Computed values

| Crystal | Case | Method | Remark | Surface-normal component of the infrared intensity per cell [km/mol] |
|---|---|---|---|---|
| α-cristobalite SiO2(101) with OSi(CH3)3 and OH surface densities of 2.4 and 2.4 nm⁻², respectively | band of the antisymmetric Si-C stretch of CH3 bonded to Si (mixed with the rock of CH3 bonded to Si; 3 modes per cell), 1.6 nm² supercell | r2SCAN+rVV10 | not checked against measurements; one of several forms of this termination; less sure, as it couples to atoms that were held | 1.5 |